DFT results

When the (11-20) surface of BaAgSi (P63/mmc) (6.6 Å film) is calculated with PET-OMAD-S (machine-learned potential), the surface energy is 0.75 J/m². When the (001) facet of AsRuSb (P21/c) (11.4 Å slab) is calculated with HISS+SOC (remark: doubtful: it includes the strain energy of another functional's geometry), the surface energy is 2.18 J/m². When the (101) facet of RbSbSr (P4/nmm) (9.3 Å slab) is calculated with GGA-PBEsol, the surface energy is 0.31 J/m². When the (100) facet of SiV5 (Cmmm) (6.1 Å slab) is calculated with r²SCAN, the surface energy is 2.71 J/m². We ran PET-OMAD-S (machine-learned potential) on the (001) surface of Ti3V2N4 (C2/m) (18.6 Å film) and found that its surface energy is 2.21 J/m². We ran r2SCAN+rVV10 on the (11-20) facet of Cl6InMgV (P312) (9.5 Å slab) and found that its surface energy is 0.32 J/m². We ran HSE03 on the (100) facet of Br4InK3 (I4/mmm) (9.8 Å slab) (remark: doubtful: it includes the strain energy of another functional's geometry) and found that its surface energy is 0.10 J/m². When the (010) surface of V4W5 (C2/m) (8.6 Å film) is calculated with r2SCAN+SOC (remark: doubtful: it includes the strain energy of another functional's geometry), the surface energy is 3.22 J/m². We ran WC on the (110) facet of Ag2Br4Pb (C2/m) (12.7 Å slab) (remark: doubtful: it includes the strain energy of another functional's geometry) and found that its surface energy is 0.09 J/m². We ran PET-OMAD-S (machine-learned potential) on the (110) facet of Ge5Te6 (C2/m) (5.8 Å slab) and found that its surface energy is 0.24 J/m². When the (100) facet of Cd2Hg2Te5Zn (I-4m2) (9.1 Å slab) is calculated with HSE, the surface energy is 0.19 J/m². When the (110) surface of CaCuBi (F-43m) (7.0 Å film) is calculated with optB88-vdW (remark: doubtful: it includes the strain energy of another functional's geometry), the surface energy is 0.82 J/m². We ran BLYP on the (110) facet of Al4Ir2NiRu (P4mm) (8.4 Å slab) (remark: doubtful: it includes the strain energy of another functional's geometry) and found that its surface energy is 1.42 J/m². We ran GGA-PBEsol on the (100) surface of LaOsGe3 (I4mm) (17.7 Å film) and found that its surface energy is 1.31 J/m². When the (010) surface of Sr3Ir2Ga4 (C2/m) (6.7 Å film) is calculated with GGA-PBEsol, the surface energy is 0.97 J/m². We ran r²SCAN on the (100) facet of TaB2 (tantalum diboride) (I41/amd) (4.8 Å slab) and found that its surface energy is 2.77 J/m².